Within DFT-r2SCAN, rhombohedral InGaZnO4 (R3m) with Lu substituting for 11.1% of the Zn (1.4×10²¹ dopants per cm³) (periodically doped crystal, Ga and Zn segregated by layer, neutral dopants, cell held at the pristine r2SCAN size and shape, no spin-orbit interaction) (remark: not checked against measurements) is found to have an electron–dopant coupling strength (RMS matrix element × cell volume, Δk = 0.73 Å⁻¹, 1.51 eV from the CB edge) of 5 eV Å³.
A Ga atom (neighbours O at 1.85, 1.87 and 1.91 Å; H at 1.54 Å; nearest metal Ga at 3.02 Å; 1.54 Å from the defect) at interstitial H (charge -1; as H on metal; nearest metals Ga at 1.5 Å, Ga at 2.2 Å, Ga at 2.7 Å, Ga at 2.8 Å and Ga at 2.9 Å) in Ga2O3 in the amorphous phase was studied in LAK ΔSCF on r2SCAN geometries (remark: not checked against measurements; a learned potential made the glass; usually not the lowest form at this charge; without the cell's charged background, about 0.2 eV higher per unit of positive charge), where its ΔBE(Ga 2p) relative to the Ga mean in the defect-free film equals -0.30 eV.
Within LAK on r2SCAN geometries, an In atom (bonded to 6 O; to 5 O without the defect; 2.46 Å from the defect) at interstitial H (charge +1; as a hydroxyl; nearest metals In at 2.5 Å, In at 2.6 Å, In at 2.7 Å, Ga at 2.8 Å and Ga at 2.8 Å) in amorphous In-Ga oxide (In:Ga = 1:1) (remark: such values missed their lab check, which had only other elements; a learned potential made the glass; includes a lasting rearrangement of the glass; the sign means little, as η is near 1) is found to have a ¹¹⁵In quadrupolar coupling constant C_Q of -192 MHz.
perovskite CaTiO3 with 2 Na substituting for Ca and 1 O vacancy per 8 formula units (most stable configuration found, fully relaxed cell, P1 symmetry) was studied in DD-PBE0 on r2SCAN+rVV10 geometries (remark: not checked against measurements), where its calculated energy band gap equals 3.96 eV.
Within r2SCAN+rVV10, the band of the umbrella of CH3 bonded to three Mo (one mode per cell) at the reacting site after the step AlMe3 → AlMe2* + Me* on clean Mo(110) (cell covering 1.1 square nanometres) (remark: such values missed their lab check in r2SCAN+rVV10; the product may have lower forms) is found to have a harmonic wavenumber of 1249 cm-1 and a harmonic wavenumber ν̃ of the deuterated analogue (D instead of H) of 929 cm-1.
Within DFT-PBEsol, an ordered alloy with Ag substituting for 1 of 16 Ru atoms in Ru (P6_3/mmc) (Ru15Ag (P-6m2), uncharged cell, stretched in the [0001] direction with all other strains free to relax) is found to have a true tensile stress at 15% strain of 34.7 GPa, a true tensile stress at 17.5% strain of 34.3 GPa and a true tensile stress at 20% strain of 33.3 GPa.
A surface Co atom (bonded to 9 Co, and to Ti of the adsorbate; 0.1 Å below the adsorbate-free surface's top heavy atom) beside the adsorbed product of the step TiCl4 → TiCl3* + Cl* on clean Co(0001) (adsorbate coverage of 1.19 per nm²) was studied in RPBE ΔSCF on r2SCAN+rVV10 geometries (remark: its lab check passed, but had no case like this; the product may have lower forms; about the mean of a spin-split line), where its XPS chemical shift of Co 2p3/2 from the substrate component equals 0.21 eV.
The C_N–Mg_Al complex in 2H-AlN (charge 0, spin 1, about Cs symmetry, nucleus: C with 3 Al at 1.95 to 2.03 Å and 1 Mg at 2.24 Å, part of the defect and with the most spin) was studied in DD-PBE0 on HSE06 geometries (remark: the ground state is unsure), where its ¹³C isotropic hyperfine parameter a_iso equals 18.9 MHz, its dipolar ¹³C hyperfine coupling constant T (A∥ = a_iso + 2T) equals -30.7 MHz and its site spin magnetisation (Voronoi-cell integration) equals 1.310 electrons.
gaseous Zr(NMe2)2(O2CH) (name: bis(dimethylamido)(formato)zirconium) was studied in ωB97M-V//ωB97X-D3(BJ) (remark: not checked against measurements), where its adiabatic electron affinity equals 0.24 eV.
The Mn_Ga–S_N complex in wurtzite GaN (P6_3mc) (spin state with total moment 4 μB for defect charge +1 and 5 μB for defect charge 0, metastable form of the defect at charge +1) was studied in DD-r2SCAN, where its (1+/0) donor level above the valence band equals 1.32 eV and its (1+/0) donor level below the conduction band equals 2.38 eV.
Within DFT-r2SCAN, Ti_Cd in zinc blende CdTe (energetically preferred configuration in each charge state) (remark: not checked against measurements) is found to have a (1+/0) donor level above the valence band of 0.67 eV, a rate of change with pressure of E_T − E_V for the (+1/0) level of -11 meV/GPa and a linear pressure coefficient of E_CBM − ε(+1/0) of 91 meV/GPa.
NH2 adsorbed on bare diamond(100), with symmetric dimers (2×1) (coverage 0.99 per nm², intact) was studied in r2SCAN+rVV10, where its energy cost of deforming the surface to its adsorbed geometry equals 0.47 eV, its adsorbate strain energy (distortion/interaction analysis) equals 0.03 eV, its interaction energy between the deformed adsorbate and the deformed surface equals -4.17 eV, its nonlocal dispersion contribution to the adsorption energy equals -0.15 eV, its zero-point vibrational energy difference upon adsorption equals 0.24 eV and its highest harmonic vibrational frequency of the adsorbate equals 3562 cm-1.
Within harmonic transition-state theory on RPBE//rev-vdW-DF2, the reaction Ir(C2H4)2(acac)* → Ir(C2H4)(acac)* + C2H4* on Ir(111) precovered with 5.6 NH per nm² (1.61 nm² cell, acac: acetylacetonate) (remark: the layer has a lower arrangement that the search missed; the layer rearranges into a higher form than its reference, and a lower one may exist; the search may have missed a lower arrangement of the layer; may be too fast, as any rise to the separated fragments isn't counted; the reactant is unbound in this method, so this means little) is found to have a base-10 logarithm of the forward reaction rate constant in s⁻¹ at 200 °C of 6.8, a base-10 logarithm of the forward reaction rate constant in s⁻¹ at 300 °C of 8.2 and a base-10 logarithm of the forward reaction rate constant in s⁻¹ at 400 °C of 9.2.
K interstitial in a-Zr41Si11N48 (relaxed from the largest voids, site-averaged) was studied in RPBE on r2SCAN geometries (remark: the same calculation in r2SCAN missed its lab check; a learned potential made the glass; some hops end in hardly any well; other atoms move most in some hops; single hops understate the barrier to diffusion), where its smallest single-jump activation barrier equals 2.21 eV and its solution energy at the saddle point of the lowest-barrier hop, relative to bulk K equals 3.44 eV.
Within DFT-HSE06, threefold-coordinated Si atom bonded to two Si and one O, close to the Al2O3/Si(001) interface (0.6 Å into the Si from interface 2, the lower (001) face of Si against Al2O3, total charge 0, reaction: Si• + HF → Si-F + H) (remark: one path at one site in one model; an end point may not be fully relaxed; not checked against measurements) is found to have an asymptotic reaction energy (separated reactants to separated products) of -0.11 eV.
Within DFT-HSE06, a C dangling bond (backed by three Si) with added OH near the interface of Al2O3 on 4H-SiC(0001) (d = 1.0 Å into 4H-SiC, interface 2: Al2O3/C-face 4H-SiC(000-1)) (remark: one site in one model; involves a charge that breaks a bond of the interface's own; its depth differs with its charge; this method missed its lab check) is found to have a Fermi contact term of the C-13 hyperfine interaction on the highest-spin-density atom, charge state -1 of 6.9 MHz.
Pt_Zr in ordered Hf0.5Zr0.5O2 (Cmmm) was studied in r2SCAN with HSE06 band edges (remark: a charge may not be stable), where its ZPL energy for hole capture by the -1 charge state equals 3.30 eV, its lattice reorganization energy λ (h⁺ capture, initial q = -1) equals 1.35 eV, its avg. phonon energy (h⁺ capture at q = -1) equals 57 meV, its lower limit of the Huang-Rhys parameter for hole capture at q = -1 equals 23.5, its classical NMP hole-capture barrier (initial charge state -1) equals 0.71 eV and its 300 K emission peak width (FWHM) for capture of a VBM hole by the -1 charge state equals 0.73 eV.
Within DFT-PBEsol, the band of the bend of SiH bonded to two Cl and Si (the higher in wavenumber of 2 such; one mode per cell) at the reacting site after the step SiH2Cl2(g) → SiHCl2* + H* (at an adatom and the nearest rest atom (bare Si and bare Si)) on bare Si(111)-2×2 with adatoms (cell covering 1.5 square nanometres) (remark: the product may have lower forms) is found to have a harmonic wavenumber of 729 cm-1.
Within DFT-HSE06, P_In defect near the interface between Al2O3 and In-terminated InP(001) (InP side of interface 1 (upper cation-terminated (001) face, against Al2O3), 0.9 Å deep, coordinated by 2 O + 2 P) (remark: one site in one model; a metastable level; includes a wider rearrangement of the stack; a charge may be bound only by the small cell; this method missed its lab check; includes rebonding) is found to have a mass-weighted atomic displacement on charge capture or emission, ΔQ (+1/0) of 20.7 amu^½ Å.
Within HISS, hydrogen interstitial (H_i) in a-In-Ga-Zn-O with In:Ga:Zn = 1:3:2 (remark: a learned potential made the glass; not checked against measurements; some of its traps are shallow in r2SCAN, and may ionise in a larger cell) is found to have a spread (1σ) of the +1/-1 defect transition level over sites of 0.19 eV.
Within DFT (LDA), Ni substituting for Al at the Σ3 (111)[1-10] symmetric tilt grain boundary in CsCl-type RuAl (3.24 solute atoms per nm²) is found to have a magnetic moment of the Ni solute of 0.00 μB.
Within DFT-PBEsol, the band of the antisymmetric Si-C stretch of CH3 bonded to Si (mixed with the rock of CH3 bonded to Si; 2 modes per cell) at the reacting site after the step O-H* + SiMe3(NMe2) → O-SiMe3* + HNMe2 on TiN(111), with a full layer of O in the places of the next N, and H on one O in three (0.9 nm² cell) (remark: not checked against measurements; an idealized termination; the product may have lower forms) is found to have a per-cell infrared absorption intensity for light polarized normal to the surface of 0.0 km/mol.
Within r2SCAN on HSE06 geometries, the W_Hf–Zr_Hf complex in monoclinic HfO2 (P2_1/c) (charge 0, spin 1, about C1 symmetry, nucleus: Hf with 7 O at 2.05 to 2.24 Å, 3.42 Å from the atom with the most spin) (remark: hardly checked against measurements for such a metal; the isotropic part lacks core polarization) is found to have a ¹⁷⁷Hf Fermi contact hyperfine interaction of 5.30 MHz and a ¹⁷⁷Hf anisotropic hyperfine parameter b (A∥ = a + 2b) of 0.19 MHz.
Within r2SCAN+rVV10, isolated Sb(ads) at step B (triangular microfacet) of Ti(0001) (remark: not checked against measurements) is found to have a ΔE_ads at the bottom of the step, from the free atom (negative for exothermic adsorption) of -5.292 eV.